First-principles data

Q: What does ωB97M-V//ωB97X-D3(BJ) give for the gas-phase dissociation Sn(NMe2)4 → Sn(NMe2)3 + NMe2 (remark: not checked against measurements)?
A: The bond dissociation energy at 0 K is 2.42 eV.

Task: estimate the harmonic transition-state theory on rev-vdW-DF2 result for the surface reaction SiF$_2$* → SiF* + F* on the Ni-terminated δ-Ni$_2$Si(100) surface (axes b < a < c) (remark: this method missed its lab check on barriers).
Answer: log10 of the forward rate constant in s⁻¹ (200 °C) 3.1, log10 of the forward rate constant in s⁻¹ (300 °C) 4.8, log10 of the forward rate constant in s⁻¹ (400 °C) 5.9, log10 of the backward rate constant in s⁻¹ (300 °C, per site at unit coverages) 9.3 and log10 of the reaction probability per collision from the gas (300 °C) 0.0

Task: estimate the HSE06 at r2SCAN's lattice result for the tin–carbon complex (Sn$_{Si}$–C$_{i}$) in diamond cubic silicon (charge +1, Cs symmetry, local vibrational mode: the 2nd highest of 2).
Answer: harmonic wavenumber (64-site cell, one k-point) 818 cm-1

Q: What does r²SCAN give for an In atom (bonded to 6 O; 2.38 Å from the defect) at interstitial H (charge -1; as a hydroxyl; nearest metals Ga at 2.3 Å, In at 2.4 Å, Zn at 2.7 Å, In at 2.7 Å and Zn at 2.8 Å) in amorphous phase of In-Ga-Zn-O with 2:1:2 cation stoichiometry (remark: such values missed their lab check, which had only other elements; a learned potential made the glass; it may ionize in a larger cell; metals trap two of the electrons, and in HSE06 such forms are almost never as stable as charge +1)?
A: The quadrupole coupling C_Q of ¹¹⁵In is 236 MHz and the field-gradient asymmetry η is 0.05.

Task: estimate the HSE06 result for interstitial silicon (Si$_{i}$) in 4H-silicon carbide (P6$_3$mc, hexagonal) (net spin 0 μB at charge +4 and 1 μB at charge +3, in a metastable form at charge +4) (remark: one charge is never the lowest (negative U); an unsure charge correction; such energies were too low in their lab check).
Answer: vertical emission energy if radiative (electron capture at charge +4) 2.72 eV and vertical photoionization energy (hole release from charge +4) 0.42 eV

Task: estimate the RPBE//rev-vdW-DF2 result for the elementary step AlI$_2$* → AlI* + I* at the Al/Sc-terminated (111) surface of Al$_3$Sc (remark: the top lies below the separated reactants or products).
Answer: activation barrier from the adsorbed reactant -0.06 eV

Task: estimate the HSE06 + transition-state theory with a kT/h prefactor result for a Si dangling bond (back-bonded to two Ge and one Si) near the HfO$_2$/SiO$_2$/Si$_{0.75}$Ge$_{0.25}$(001) interface with Si$_{0.75}$Ge$_{0.25}$ strained to Si (0.6 Å into the Si0.75Ge0.25 from interface 4, the lower (001) face of Si0.75Ge0.25 against SiO2, total charge 0, reaction: Si-F + H2O → Si-OH + HF) (remark: one path at one site in one model; not checked against measurements).
Answer: log10 of the zero-point-corrected forward rate per second (at 125 °C) -6.8, log10 of the zero-point-corrected forward rate per second (at 400 °C) 1.5, log10 of the zero-point-corrected reverse rate per second (at 125 °C) -3.3 and log10 of the zero-point-corrected reverse rate per second (at 400 °C) 3.6

Q: What does optB88-vdW//rev-vdW-DF2 give for the reaction Al(C2H5)3* → Al(C2H5)2* + C2H5* on Al/Ni-terminated NiAl(110) precovered with 4.3 CO per nm² (0.94 nm² cell) (remark: the same calculation in rev-vdW-DF2 missed its lab check on clean surfaces' barriers; it may split as it lands)?
A: The activation barrier from the adsorbed reactant is 0.15 eV.

Task: estimate the ωB97M-V/SMD//B3LYP-D4 result for Si-Cl bond breaking in SiCl(OH)$_2$-Cl (etch species: OH⁻, solvent: water) (3 further explicit waters, etchant at 1 mol/L, direct path with no adduct) (remark: this method missed its lab check).
Answer: electronic energy of the reactant complex relative to the separated reactants -116.7 kJ/mol, electronic energy of the transition state relative to the separated reactants (Si-O forms, Si-Cl breaks and 3 H transfers) -67.3 kJ/mol and electronic energy of the product complex relative to the separated reactants -201.6 kJ/mol

Q: What does HSE06 on r2SCAN geometries give for an In atom (bonded to 4 O; 3.15 Å from the defect) at an O vacancy holding one H (charge -1; as H on metal; the missing O was bonded to 1 In, 1 Ga and 2 Zn; nearest metals Zn at 1.7 Å, Ga at 2.0 Å, Zn at 2.3 Å, In at 2.5 Å and Zn at 3.2 Å) in InGaZnO$_4$ in a low-density amorphous state at 4.75 g/cm³ (remark: such values missed their lab check, which had only other elements; a learned potential made the glass; it may ionize in a larger cell; metals trap two of the electrons, and in HSE06 such forms are almost never as stable as charge +1)?
A: The quadrupole coupling C_Q of ¹¹⁵In is -336 MHz.

Q: What does B3LYP-D4/C-PCM with 12 explicit outer waters give for aqueous [Ni(CH2N5)(OH)(H2O)4] (octahedral, triplet, ligand bound by 1 ring N; ligand, in any protonation state: 5-aminotetrazolate)?
A: The mean bond length from Ni to the ligand's ring N is 2.084 Å, the mean bond length from Ni to hydroxide is 2.034 Å, the mean bond length from Ni to water is 2.138 Å, the number of hydrogen bonds donated to the outer waters is 7 and the number of hydrogen bonds accepted from the outer waters is 8.

Task: estimate the optB88-vdW//rev-vdW-DF2 result for the reaction cyclo[CCHCHCHCH]* → CHCHCHCCH* on Al-terminated RuAl(100) (remark: not checked against measurements).
Answer: reaction energy (each species adsorbed separately) 0.73 eV

Task: estimate the harmonic transition-state theory on r2SCAN+rVV10//rev-vdW-DF2 result for the reaction SiH3Cl* → SiH3* + Cl* on Si-terminated NiSi2(111) precovered with 3.3 (EtCp) per nm² (1.54 nm² cell) (remark: the same calculation in rev-vdW-DF2 missed its lab check on clean surfaces' barriers; the layer has a lower arrangement that the search missed; the barrier may be too high, as the path starts above the reactants' lowest state; the surface itself rearranges; the search may have missed a lower arrangement of the layer).
Answer: log10 of the forward rate constant in s⁻¹ (200 °C) -5.0, log10 of the forward rate constant in s⁻¹ (300 °C) -2.1, log10 of the forward rate constant in s⁻¹ (400 °C) -0.1 and log10 of the reaction probability per collision from the gas (300 °C, if the layer doesn't block it) -14.9

Q: What does PBEsol on HSE06 geometries give for a Si dangling bond (backed by two Si and one O) with added OH (charge 0; 0.2 Å into the amorphous SiO2 from the Si/SiO2 interface at the channel's upper face; nearest its centre are O at 0.5 Å, H at 1.0 Å and Si at 1.3 Å) in a stack of HfO$_2$ on SiO$_2$/Si(001) (remark: atoms' shifts narrowly missed their lab check; one small model of the interface)?
A: The initial-state Si 2p binding-energy shift caused by the defect (one atom 3.2 Å from the defect's centre) is 0.06 eV, the initial-state O 1s binding-energy shift caused by the defect (one atom 3.3 Å from the defect's centre) is 0.20 eV, the initial-state Si 2p binding-energy shift caused by the defect (one atom 3.4 Å from the defect's centre) is 0.15 eV, the initial-state O 1s binding-energy shift caused by the defect (one atom 3.4 Å from the defect's centre) is -0.06 eV, the initial-state O 1s binding-energy shift caused by the defect (one atom 3.5 Å from the defect's centre) is 0.01 eV and the initial-state Si 2p binding-energy shift caused by the defect (one atom 3.7 Å from the defect's centre) is -0.01 eV.

Task: estimate the r²SCAN result for Li substituting for Ru at the unstable stacking fault for 1/3[$\bar{1}$2$\bar{1}$0] slip on (10$\bar{1}$0) in ruthenium (P6$_3$/mmc, hexagonal).
Answer: Bader charge of Li (on the site nearest the fault plane) 0.84 e, distance from Li to its nearest atom (on the site nearest the fault plane) 2.528 Å, Bader charge of Li (far from the fault) 0.83 e, distance from Li to its nearest atom (far from the fault) 2.652 Å and relaxation volume (far from the fault) -1.2 Å³

Task: estimate the transition-state theory on optB88-vdW//r2SCAN+rVV10 (no better than guessing on published processes) result for the initial uptake of tetrakis(dimethylamido)hafnium after the inhibitor trimethoxy(propyl)silane (100 Pa; a full layer wherever it stays) on clean Pt(111) vs. amorphous HfO$_2$ with 6.7 OH/nm² (precursor at 10 Pa) (remark: r2SCAN+rVV10 missed its lab check on sticking probabilities; first steps on ideal surfaces, not a film's selectivity; one patch of a glass that a learned potential made; the limits are for a further step that takes 1 s or no time; this approach missed its lab check on selectivity; uptake on Pt(111) is rough).
Answer: lower limit of log10 of the uptake rate on Pt(111) over that on HfO2 (150 °C) 8.4 and upper limit of log10 of the uptake rate on Pt(111) over that on HfO2 (150 °C) 18.7

Q: What does PBEsol + Landauer transport give for the metal-to-metal interface of bcc W(110) with an interfacial H dose of 7 × 10¹⁴ at/cm² (listed from the bottom up, close-packed rows parallel) (remark: the same calculation in r2SCAN missed its lab check on sharp joins of pure metals; an idealized interface)?
A: The specific resistance is 0.412 fΩ m², the mean electron reflection probability is 26.8 % and the Landauer conductance per area is 0.6511 ×10¹⁵ S/m².

Q: What does r²SCAN give for Cd3In (Pm-3m) (r2SCAN structure) (remark: the lattice has imaginary phonons at 295 K in one or more functionals)?
A: The mean Fermi velocity is 15.8 ×10⁵ m/s.

Q: What does PBEsol ΔSCF on r2SCAN+rVV10 geometries give for a surface O atom (bonded to H and Zr, and to C of the adsorbate; 0.7 Å above the adsorbate-free surface's top heavy atom) beside intact adsorbed hexafluoroacetylacetone (enol) on hydroxylated monoclinic ZrO2(-111), with 4.5 bridging OH per nm² (coverage 0.75 per nm²) (remark: its lab check passed, but had no case like this; at best metastable, as a reacted form is lower; a bond of the surface opens)?
A: The core-level O 1s binding energy (from the vacuum level of the adsorbate-free surface, calibrated to one measured line) is 537.83 eV and the core-level O 1s binding-energy shift (relative to the substrate's own line) is 3.00 eV.

Q: What does PBEsol give for the silicon–vacancy pair (Si$_{Ta}$–V$_{Ta}$) in body-centered cubic tantalum (in the lowest form on its migration path) (remark: a rival form or path lies close; this method missed its lab check)?
A: The lowest principal value of the elastic dipole (positive if it expands the crystal) is -17.5 eV, the middle principal value of the elastic dipole (positive if it expands the crystal) is -17.5 eV and the highest principal value of the elastic dipole (positive if it expands the crystal) is -16.2 eV.

Q: What does ωB97M-V//ωB97X-D3(BJ) give for the gas-phase dissociation PH2(NHMe) → PH(NHMe) + H (remark: not checked against measurements)?
A: The bond dissociation energy at 0 K is 3.20 eV.

Q: What does a collision-limit estimate on ωB97M-V//PBE0-D3(BJ) give for the gas-phase reaction [AlMe2Cl]2 → 2 AlMe2Cl (remark: not checked against measurements)?
A: The log10 of an upper bound on the high-pressure rate constant in s⁻¹ (200 °C) is 5.2, the log10 of an upper bound on the high-pressure rate constant in s⁻¹ (300 °C) is 7.5 and the log10 of an upper bound on the high-pressure rate constant in s⁻¹ (400 °C) is 9.2.

Task: estimate the r2SCAN with semicore states result for an O atom (bonded to 1 In, 1 Ga and 2 Zn at 1.83 to 2.34 Å) in amorphous phase of In-Ga-Zn-O with 5:1:6 cation stoichiometry (defect-free, quenched sample 2) (remark: such values missed their lab check; a learned potential made the glass).
Answer: quadrupole coupling C_Q of ¹⁷O -1.86 MHz

Q: What does PBEsol give for ZrO$_2$ with the monoclinic P21/c structure, Ba acceptors on 6.25% of the cation sublattice, O-site vacancies (3.12%) providing charge compensation (clamped to the polar phase's (001) plane at 0% biaxial strain, in its own lowest orientation, one quasi-random Zr30Ba2O62 cell) (remark: not checked against measurements)?
A: The shortest edge of the pseudocubic cell is 5.049 Å, the middle edge of the pseudocubic cell is 5.299 Å and the longest edge of the pseudocubic cell is 5.302 Å.

Task: estimate the RPBE on rescaled r2SCAN geometries result for the In-Rh complex formed by replacing two Ag atoms with one In and one Rh in silver (Fm$\bar{3}$m, cubic) (108-site supercell) (remark: the same calculation in r2SCAN missed its lab check on indium's pairs in Cu and Ag).
Answer: binding energy (of the most stable configuration found, positive if they attract) 0.175 eV

Q: What does HSE06 on r2SCAN geometries give for an O atom (bonded to 1 In, 1 Ga and 1 Zn at 1.78 to 2.08 Å) in amorphous phase of In-Ga-Zn-O with 1:3:6 cation stoichiometry (defect-free, quenched sample 2) (remark: such values missed their lab check; a learned potential made the glass)?
A: The quadrupole coupling C_Q of ¹⁷O is 5.52 MHz.

Q: What does r2SCAN on HSE06 geometries give for the silicon–hydrogen complex (Si$_{N}$–H$_{i}$) in beta-silicon nitride (P6$_3$/m, hexagonal) (charge +1, spin 1/2, on the N site with 3 Si at a mean 1.74 Å, about Cs symmetry, nucleus: Si with 1 H at 1.47 Å and 3 Si at 2.19 to 2.36 Å, part of the defect and with the most spin) (remark: this charge is never the stable one; the isotropic part lacks core polarization)?
A: The isotropic ²⁹Si hyperfine coupling a is -286 MHz and the axial ²⁹Si hyperfine coupling b (A∥ = a + 2b) is -56.7 MHz.

Q: What does r2SCAN on r2SCAN+rVV10 geometries give for an O atom (bonded to C, and to 2 Hf of the surface) of intact adsorbed acetic acid on aminated m-HfO$_2$(001) with 3.8 bridging NH$_2$/nm² and 3.8 bridging OH/nm² (coverage 0.95 per nm²) (remark: the surface is metastable, as it has a lower form; at best metastable, as a reacted form is lower; a bond of the surface opens)?
A: The Bader charge of O (ground state) is -1.27 e, the Bader charge of O (with the core hole, counting its charge) is -0.75 e and the adsorbate's gain of Bader electrons with the core hole (which overstates the charge transfer) is 0.36.

Task: estimate the PBEsol on HSE06 geometries result for Al on Ti's site in rutile TiO2 (P42/mnm) (charge +1, spin 1, about Cs symmetry, nucleus: Al with 6 O at 1.87 to 1.95 Å, part of the defect, 1.95 Å from the atom with the most spin).
Answer: net spin on the atom (in its Voronoi cell) -0.009 electrons

Q: What does ωB97M-V//PBE0-D3(BJ) give for the gas-phase reaction SnH3Me → SnH2 + CH4 (remark: not checked against measurements)?
A: The reaction enthalpy at 298 K is 54.6 kJ/mol, the Gibbs energy of reaction at 298 K and 1 bar is 15 kJ/mol, the Gibbs energy of reaction at 500 K and 1 bar is -11 kJ/mol and the Gibbs energy of reaction at 700 K and 1 bar is -36 kJ/mol.

Q: What does unimolecular rate theory on PBE0-D3(BJ) give for gaseous Si(CH3)3(N(C(CH3)(NCH3))(CH3)) (10 Pa in 100 Pa of N2) (remark: the same calculation in ωB97M-V missed its lab check on main-group rates; faster routes may be missing)?
A: The log10 of an upper bound on the total one-step unimolecular decomposition rate in s⁻¹ (100 °C) is -24.0, the log10 of an upper bound on the total one-step unimolecular decomposition rate in s⁻¹ (200 °C) is -15.7, the log10 of an upper bound on the total one-step unimolecular decomposition rate in s⁻¹ (300 °C) is -9.6, the log10 of an upper bound on the total one-step unimolecular decomposition rate in s⁻¹ (400 °C) is -5.3 and the temperature at which an upper bound on the total one-step unimolecular decomposition rate reaches 0.01 s⁻¹ is 500 °C.

Task: estimate the DD-PBE0 result for vacant O site in amorphous In–Ga–Zn oxide (In:Ga:Zn = 1:4:1) (174-atom sample no. 4, Fermi level at the conduction band minimum, against ½O2) (remark: a learned potential made the glass; not checked against measurements).
Answer: lowest formation energy plus long-range migration barrier (charge +2) 5.03 eV